DFT results

Within optB88-vdW, a (100)-oriented surface of MoNTa [P4/nmm, #129] (7.7 Å thick) is found to have a density of states within about 0.2 eV of the Fermi energy of 0.692 states/eV per atom.
Pb5S4Se [Immm, #71] was studied in AM05 (remark: doubtful), where its hole effective mass (harmonic mean over directions) equals 0.141 mₑ.